formula; space group; functional; D_calc [g/cm3]; E_coh per atom [eV atom⁻¹]
NaBC4O8; P4/nbm; r2SCAN; 2.17; 5.80